DFT results

crystal & system & method & length of the defect's N-S bond [Å] \\
\hline
GaN & defect pair of N-site S and a native N interstitial, Cs-symmetric defect, net charge 0 & HSE06 at r2SCAN's lattice & 1.639 \\